Within RPBE//rev-vdW-DF2, SiH₂Cl₂* dissociation to SiH₂Cl* + Cl* over Si-precovered, Si-terminated TaSi₂(101̄2) (11.8 adatoms/nm²) (1.53 nm² surface supercell) is found to have a reverse activation barrier from the separately adsorbed products of 2.02 eV and an energy of the transition state relative to the gas-phase reactant of 1.14 eV.

Within HISS, Ni on Si's site near the interface of pseudomorphic Si0.75Ge0.25 on Si(001) (2.1 Å into the Si0.75Ge0.25 from interface 1, at a site bonded to 4 Si, Fermi level at the VBM of Si0.75Ge0.25, against fcc Ni and Si) (remark: one site in one model; a hybrid's energy for a metal is a doubtful reference; not checked against measurements) is found to have a formation energy (charge +1) of 2.47 eV, a formation energy (charge 0) of 2.32 eV, a formation energy (charge -1) of 2.81 eV and a formation energy (charge -2) of 3.70 eV.